First-principles data

With r2SCAN+rVV10, we obtain for the etch step F2(g) → F (on a further Ge and a further Si) + F (on the site's neighbour Si), with the surface's Ge-Si parted (the first reaction of F2 near the Ge-Si back bond of (*Ge)(*Si)(*SiF)GeF) on F-terminated Si0.5Ge0.5(100)-(2×1) with one F per dimer atom (at a site with one Ge that starts bonded to F at 1.75, Si at 2.40, Si at 2.47 and Ge at 2.44 Å, 1.22 nm² cell) (remark: one random arrangement of the alloy) a zero-point correction to the adsorption energy before reaction of 0.03 eV and a zero-point correction to the reaction energy (from the separated reactants to the product) of 0.05 eV.